DFT results

formula & case & functional & remark & defect binding energy at the domain wall, where positive values favour binding [eV] & absolute difference in defect energy between the two domains [eV] \\
\hline
V_O at the 180° (010) domain wall in orthorhombic Pca2_1 ZrO2 & tetragonal mode in phase across the wall, in-register polar layers, 0 charge state, defect position (0.25, 0.25, 0.25) in nonpolar parent cell units, O site of coordination number 4, one defect every 54 Å² of wall & LDA on r2SCAN+rVV10 geometries & not checked against measurements & -0.020 & 0.001 \\
wurtzite GaN with Cr replacing Ga at the 180° domain wall on (21-30) & IDB* inversion domain boundary, kinks every 2½ unit cells, wall step by motion of these kinks, defect charge 0, 1 defect per 87 Å² of wall & r2SCAN on r2SCAN+rVV10 geometries & not checked against measurements & 0.281 & 0.002 \\
180° domain wall on (010) in ferroelectric orthorhombic Pca2_1 HfO2 with Mg substituted for Hf at the wall & unflipped tetragonal distortion, zero polar-layer shift across the wall, q = -2, defect at x = 0, y = 0, z = 0 of the nonpolar parent cell, areal density 1/(53 Å²) on the wall & HSE06 on r2SCAN+rVV10 geometries & not checked against measurements; uncorrected for its images' field, which can attract the wall & 0.051 & 0.000 \\
180° domain wall on (010) in ferroelectric orthorhombic Pca2_1 Hf0.5Zr0.5O2 with Si substituted for Hf at the wall & with the tetragonal pattern reversed and the polar layers in register, which is locally Pbca, cations ordered in planes that alternate along c, at +1% biaxial strain across the polar axis, charge 0, defect at (0, 0, 0) of the non-polar parent's cell, one defect per 53 Å² of wall & r2SCAN+rVV10 & not checked against measurements & -0.033 & 0.000 \\